GeSi5N8 [Pm], +2.4% biaxial strain in the (010) plane, other dimensions held
functional: LDA
average in-plane normal stress (+ tensile, − compressive): 13.04 GPa

GeSiO4 [I-4], +1.2% biaxial strain in the (110) plane
functional: rigid-ion Morse (force field)
remark: doubtful
average in-plane normal stress (+ tensile, − compressive): 1.250 GPa

tetragonal AgZnPt2 [P4/mmm], (001) plane strained biaxially by -2%
functional: PBEsol
average in-plane normal stress (+ tensile, − compressive): -4.182 GPa

hexagonal InCu2Ag3 [P-6m2], (0001) plane strained biaxially by +1.5%
functional: PW91
average in-plane normal stress (+ tensile, − compressive): 2.330 GPa

trigonal Sn2GeSeTe2 [P-3m1], biaxially strained by +1.6% in the (0001) plane, cell otherwise fixed
functional: BLYP
average in-plane normal stress (+ tensile, − compressive): 1.309 GPa

Hf3ZrO8 [I-42m], -1.5% biaxial strain in the (100) plane
functional: PBE
average in-plane normal stress (+ tensile, − compressive): -6.387 GPa

rhombohedral yttrium oxyfluoride [R-3m], (0001) plane strained biaxially by -2.4%
functional: PBEsol
average in-plane normal stress (+ tensile, − compressive): -6.505 GPa

rhombohedral Cu3Pt2 [R-3m], (11-20) plane strained biaxially by +1%
functional: PBE
remark: doubtful
average in-plane normal stress (+ tensile, − compressive): 3.078 GPa

tetragonal ordered K0.5Na1.5Ga3 [I4mm], (001) plane strained biaxially by -3%
functional: LDA
average in-plane normal stress (+ tensile, − compressive): -3.682 GPa

trigonal Al2Cr3Ta5C6 [P3m1], biaxially strained by +3% in the (0001) plane, cell otherwise fixed
functional: PBE
average in-plane normal stress (+ tensile, − compressive): 12.88 GPa

cubic PbAu2 [Fd-3m], biaxially strained by +2% in the (001) plane, cell otherwise fixed
functional: PBEsol
average in-plane normal stress (+ tensile, − compressive): 4.051 GPa

monoclinic Hf2S3O [P2_1], biaxially strained by -2.4% in the (100) plane, cell otherwise fixed
functional: PBE
average in-plane normal stress (+ tensile, − compressive): -5.684 GPa

monoclinic WNbS3Se [C2/m], (100) plane strained biaxially by -0.75%
functional: GFN1-xTB (tight binding)
average in-plane normal stress (+ tensile, − compressive): -1.285 GPa

tetragonal AlGa2As3 [P-4m2], biaxially strained by +4.5% in the (110) plane, cell otherwise fixed
functional: PBEsol
average in-plane normal stress (+ tensile, − compressive): 5.901 GPa

monoclinic ordered ZnZr0.5Ti0.5O3 [C2/m], biaxially strained by +2% in the (001) plane, cell otherwise fixed
functional: PBE
average in-plane normal stress (+ tensile, − compressive): 6.145 GPa

Ge2Ga2Te5 [P-3m1], +1.2% biaxial strain in the (0001) plane
functional: rev-vdW-DF2
average in-plane normal stress (+ tensile, − compressive): 0.789 GPa

trigonal Bi2Se [P-3m1], (10-10) plane strained biaxially by +2%
functional: r2SCAN
average in-plane normal stress (+ tensile, − compressive): 0.968 GPa

ScGeSbTe4 [I-4m2], -1.5% biaxial strain in the (001) plane
functional: PBE
average in-plane normal stress (+ tensile, − compressive): -2.176 GPa

monoclinic ordered W0.5Mo0.5O3 [Pm], (001) plane strained biaxially by -3%
functional: rVV10
average in-plane normal stress (+ tensile, − compressive): -9.351 GPa

monoclinic ordered Hf0.5Ti0.5O2 [C2/m], (001) plane strained biaxially by +2.4%
functional: PBEsol
average in-plane normal stress (+ tensile, − compressive): 6.785 GPa

SiGe5N8 [Pm], +1.6% biaxial strain in the (001) plane, other dimensions held
functional: r2SCAN
average in-plane normal stress (+ tensile, − compressive): 7.457 GPa

BaPd2PAs [P4/mmm], +2% biaxial strain in the (001) plane
functional: PBE
average in-plane normal stress (+ tensile, − compressive): 2.131 GPa

orthorhombic TiAl2SrO6 [Imm2], (010) plane strained biaxially by -3%
functional: PBE
average in-plane normal stress (+ tensile, − compressive): -9.882 GPa

orthorhombic Sn2Ag3Au3 [Amm2], (001) plane strained biaxially by -1.2%
functional: LDA
average in-plane normal stress (+ tensile, − compressive): -1.160 GPa